Task: estimate the r2SCAN result for Sc₂Ir₂Zn (Immm).
Answer: modulus of rigidity (G) 43.2 GPa, E 118 GPa, lateral contraction ratio ν 0.37, calculated density 10.2 g/cm^3, B 148 GPa and AU 1.0

Q: What does r2SCAN give for Ti10Sn6Si (P-31m)?
A: The modulus of rigidity (G) is 67.5 GPa, the E is 170 GPa, the lateral contraction ratio ν is 0.26, the calculated density is 6.44 g/cm^3, the B is 117 GPa and the AU is 0.52.

Task: estimate the r2SCAN result for CaGa2As2 (R-3m).
Answer: modulus of rigidity (G) 44.1 GPa, E 107 GPa, lateral contraction ratio ν 0.21, calculated density 4.77 g/cm^3, B 61.8 GPa and AU 0.53
When CaGa2As2 (trigonal) is measured, the density is 4.793 g/cm³ (200 K, calculated from X-ray cell).

Q: What does r2SCAN give for Dy2InGe2 (P4/mbm)?
A: The modulus of rigidity (G) is 36.2 GPa, the E is 93.8 GPa, the lateral contraction ratio ν is 0.29, the calculated density is 8.63 g/cm^3, the B is 75.0 GPa and the AU is 0.81.

Q: What does r2SCAN+rVV10 give for In2Te3 (I41md)?
A: The modulus of rigidity (G) is 7.4 GPa, the E is 19.0 GPa, the lateral contraction ratio ν is 0.29, the calculated density is 5.03 g/cm^3, the B is 14.7 GPa and the AU is 4.6.
Measurements on In2Te3 (cubic, F-43m) find a density of 5.75 g/cm³ (298 K).

Q: What does r2SCAN give for YGa (Cmcm)?
A: The modulus of rigidity (G) is 49.4 GPa, the E is 121 GPa, the lateral contraction ratio ν is 0.22, the calculated density is 5.51 g/cm^3, the B is 72.2 GPa and the AU is 0.34.

Q: What does r2SCAN give for Hf₆CoAs₂ (P-62m)?
A: The modulus of rigidity (G) is 88.0 GPa, the E is 220 GPa, the lateral contraction ratio ν is 0.25, the calculated density is 12.7 g/cm^3, the B is 146 GPa and the AU is 0.12.

Q: What does r2SCAN give for germanium triphosphide (R-3m)?
A: The modulus of rigidity (G) is 37.9 GPa, the E is 91.8 GPa, the lateral contraction ratio ν is 0.21, the calculated density is 3.78 g/cm^3, the B is 42.4 GPa and the AU is 2.1.

Task: estimate the r2SCAN result for K₃LaTe₂O₉ (P6₃/mmc).
Answer: modulus of rigidity (G) 28.7 GPa, E 77.9 GPa, lateral contraction ratio ν 0.36, calculated density 4.51 g/cm^3, B 88.4 GPa and AU 0.59

Task: estimate the r2SCAN result for Cu₃Al₂Se₆ (I-42d).
Answer: modulus of rigidity (G) 16.3 GPa, E 43.7 GPa, lateral contraction ratio ν 0.34, calculated density 4.88 g/cm^3, B 44.9 GPa and AU 1.3

Task: estimate the r2SCAN result for SrCaCoN₂ (C2/m).
Answer: modulus of rigidity (G) 25.9 GPa, E 66.6 GPa, lateral contraction ratio ν 0.29, calculated density 4.17 g/cm^3, B 35.2 GPa and AU 5.7

Task: estimate the r2SCAN+rVV10 result for YBi3Se6 (P21/m).
Answer: modulus of rigidity (G) 15.5 GPa, E 41.3 GPa, lateral contraction ratio ν 0.33, calculated density 6.98 g/cm^3, B 39.4 GPa and AU 1.3

Task: estimate the r2SCAN result for CoIr₂Al₄ (R-3m).
Answer: modulus of rigidity (G) 79.4 GPa, E 206 GPa, lateral contraction ratio ν 0.30, calculated density 9.10 g/cm^3, B 171 GPa and AU 0.09

Q: What does r2SCAN+rVV10 give for MnSn2Te4 (C2/m)?
A: The modulus of rigidity (G) is 14.1 GPa, the E is 37.8 GPa, the lateral contraction ratio ν is 0.34, the calculated density is 6.34 g/cm^3, the B is 38.6 GPa and the AU is 1.2.

Task: estimate the r2SCAN result for LiCeF₅ (I4₁/a).
Answer: modulus of rigidity (G) 32.9 GPa, E 82.8 GPa, lateral contraction ratio ν 0.26, calculated density 4.54 g/cm^3, B 56.7 GPa and AU 1.5

Task: estimate the r2SCAN result for HfZr₂NiCu₂Al₃ (Amm2).
Answer: modulus of rigidity (G) 79.6 GPa, E 201 GPa, lateral contraction ratio ν 0.26, calculated density 7.19 g/cm^3, B 140 GPa and AU 0.70

Task: estimate the r2SCAN+rVV10 result for SiTe2 (P21/c).
Answer: modulus of rigidity (G) 7.5 GPa, E 19.2 GPa, lateral contraction ratio ν 0.27, calculated density 4.62 g/cm^3, B 13.9 GPa and AU 5.5
Experimentally, SiTe2 (CdI2 type, P-3m1) has a density of 4.39 g/cm³ (pycnometry).

Q: What does r2SCAN give for Zr₆NbBi₂ (P-62m)?
A: The modulus of rigidity (G) is 28.1 GPa, the E is 77.0 GPa, the lateral contraction ratio ν is 0.37, the calculated density is 8.41 g/cm^3, the B is 100 GPa and the AU is 5.0.

Task: estimate the r2SCAN result for CaPt2Al2 (I4/mmm).
Answer: modulus of rigidity (G) 33.3 GPa, E 90.7 GPa, lateral contraction ratio ν 0.36, calculated density 8.59 g/cm^3, B 109 GPa and AU 0.23

Task: estimate the r2SCAN result for Ba2LaPdO6 (Fm-3m).
Answer: modulus of rigidity (G) 47.0 GPa, E 126 GPa, lateral contraction ratio ν 0.34, calculated density 6.52 g/cm^3, B 128 GPa and AU 1.9

Task: estimate the r2SCAN result for ZrTa₄ (I4/m).
Answer: modulus of rigidity (G) 51.6 GPa, E 140 GPa, lateral contraction ratio ν 0.36, calculated density 14.3 g/cm^3, B 167 GPa and AU 0.03

Task: estimate the r2SCAN result for Ba₂ScO₃Cl (P4/nmm).
Answer: modulus of rigidity (G) 39.4 GPa, E 100 GPa, lateral contraction ratio ν 0.27, calculated density 5.10 g/cm^3, B 69.2 GPa and AU 0.66

Q: What does r2SCAN give for Ag₆BiF₁₂ (P-1)?
A: The modulus of rigidity (G) is 10.5 GPa, the E is 29.5 GPa, the lateral contraction ratio ν is 0.41, the calculated density is 6.17 g/cm^3, the B is 50.5 GPa and the AU is 0.53.

Q: What does r2SCAN give for Sr₂Ca₆Ir (Fm-3m)?
A: The modulus of rigidity (G) is 9.6 GPa, the E is 24.2 GPa, the lateral contraction ratio ν is 0.26, the calculated density is 2.70 g/cm^3, the B is 16.6 GPa and the AU is 1.2.